Calculated properties

Compound	Symmetry	Theory	Remark	Result
MnO(SO4)	C2/c	r2SCAN+U	-	C11 120 GPa; C12 71.4 GPa; C13 53.4 GPa; C22 151 GPa; C23 41.0 GPa; C33 252 GPa
CaGd2S2F4	I4/mmm	r2SCAN shifted to the HSE06 gap	-	ordinary index no at 589 nm (E ⊥ c) 2.27; RI at 589 nm (along c) 2.09
K₃Cu₃Ta₂Se₈	C2/c, monoclinic	r2SCAN+rVV10	-	ΔEf -0.96 eV/atom
Ca3AlN	Pm-3m	r²SCAN	metallic, and in good metals electrons carry most of the heat	Wiedemann–Franz estimate of κe at room temperature 27 W/mK; K/G 1.36; longitudinal wave velocity 6.83 km s⁻¹; shear sound velocity 4.16 km s⁻¹; average speed of sound 4.59 km s⁻¹; Debye characteristic temperature 478 K; lower limit of lattice thermal conductivity 1.0 W/mK
La₂Rh₃IrGe₄	P4̄m2, tetragonal	r²SCAN	-	La 5d electron count per atom (filled states) 2.1; barycentre of the filled part of the La 5d band referenced to the Fermi energy -2.76 eV; La 4f electron count per atom (filled states) 0.2; barycentre of the filled part of the La 4f band referenced to the Fermi energy -1.90 eV; Rh 4d electron count per atom (filled states) 8.4; barycentre of the filled part of the Rh 4d band referenced to the Fermi energy -2.74 eV
C15H14BrNO	P-1	r2SCAN+rVV10	-	magnitude of CQ(N) 5.69 MHz; highest pure quadrupole resonance frequency of nitrogen 4.36 MHz; main component Vzz of the EFG tensor at Br 74.3 ×10²¹ V/m²; ηQ(Br) 0.08; magnitude of CQ(Br) 555 MHz; highest pure quadrupole resonance frequency of bromine 278 MHz
Na₅CoO₂Te	P4/mmm, tetragonal	r²SCAN	-	avg. spin mag. moment per Co (own + induced) 2 μ_B
CsAsP2Se7	C2	r2SCAN+rVV10	-	VB1–VB2 splitting 0.29 eV
Ni₃Rh₃Pt	R3̄, rhombohedral	r²SCAN	-	DOS at the Fermi level 1.14 per eV per atom
Na₂TlSbBr₆	R3, rhombohedral	r2SCAN+rVV10	-	mean atoms-in-molecules (AIM) basin volume for Na 9.6 Å^3; mean atoms-in-molecules (AIM) basin volume for Tl 32.8 Å^3; mean atoms-in-molecules (AIM) basin volume for Sb 21.0 Å^3; mean atoms-in-molecules (AIM) basin volume for Br 41.1 Å^3
Pd₄Pt₅Zn	P4/mmm, tetragonal	r²SCAN	-	palladium 4d density of states at the Fermi energy per eV per palladium atom 1.55; platinum 5d density of states at the Fermi energy per eV per platinum atom 1.48; zinc 3d density of states at the Fermi energy per eV per zinc atom 0.017
BaU2B2O10	C2/m	r²SCAN	-	average Ba Bader charge 1.71 e; average U Bader charge 3.09 e; average B Bader charge 2.42 e; average O Bader charge -1.27 e